{"formula": "C4H11NO2S", "sg": "Pmn21", "case": "+2.25% shear strain between [100] and [001]", "xc": "HSE06+D3", "computed electronic band gap [eV]": 7.8}
{"formula": "ZrNb3Ru", "sg": "R3m", "xc": "r²SCAN", "enthalpy of formation [eV atom⁻¹]": -0.1}
{"formula": "InSe", "sg": "P63/mmc", "case": "started as wurtzite", "xc": "DFT-LDA", "DOS within ~0.2 eV of EF [states/eV per atom]": 0.516, "average Fermi velocity [10⁵ m/s]": 5.986}
{"formula": "Zn5STe4", "sg": "R-3m", "xc": "r²SCAN", "computed electronic band gap [eV]": 0.0}
{"formula": "Mg4Rh2PtAu", "sg": "R-3m", "case": "-0.5% biaxial strain in the (0001) plane", "xc": "r²SCAN", "εzz (z normal to the (0001) plane) [%]": 0.287}
{"formula": "CsRbH2", "sg": "P4/mmm", "case": "-1.2% biaxial strain in the (110) plane", "xc": "GGA-PBEsol", "E_strain [meV/atom]": 0.857, "⟨σ∥⟩ (tension positive) [GPa]": -0.430}
{"formula": "SrTiV2O8", "sg": "P-3m1", "xc": "GGA-PBEsol", "remark": "doubtful", "hole eff. mass (directional harmonic avg.) [mₑ]": 2.069}
{"formula": "BaPb5O6", "sg": "C2/m", "xc": "GGA-PBEsol", "V/N [A^3/atom]": 18}
{"formula": "Li2MnCl4", "sg": "I-42m", "case": "+1.6% biaxial strain in the (001) plane", "xc": "GGA-PBEsol", "V/N [A^3/atom]": 24}
{"formula": "Sn3S2Te4", "sg": "P3m1", "xc": "HSE06+D3(BJ)", "DOS within ~0.2 eV of EF [states/eV per atom]": 0.120}
{"formula": "SrPb2Te3", "sg": "Immm", "xc": "EV93", "remark": "doubtful", "hole eff. mass (directional harmonic avg.) [mₑ]": 0.199}
{"formula": "RhCo6Pt", "sg": "P4/mmm", "case": "-4.5% biaxial strain in the (100) plane", "xc": "GGA-PBEsol", "total magnetic moment per atom [μ_B/atom]": 1.4}